- gaseous CH2ClCH2Cl, name: 1,2-dichloroethane: ωB97M-V//ωB97X-D3(BJ) (remark: not checked against measurements) AEA to a weakly bound anionic complex of fragments 0.52 eV